DFT results

We ran DFT-r2SCAN on VWMo2 (P4/mmm) and found that its imaginary part of the dielectric constant due to interband transitions at 0.5 eV is 24, its imaginary part of the dielectric constant due to interband transitions at 0.75 eV is 26, its imaginary part of the dielectric constant due to interband transitions at 1 eV is 35, its imaginary part of the dielectric constant due to interband transitions at 1.25 eV is 36, its imaginary part of the dielectric constant due to interband transitions at 1.5 eV is 33 and its imaginary part of the dielectric constant due to interband transitions at 2 eV is 25.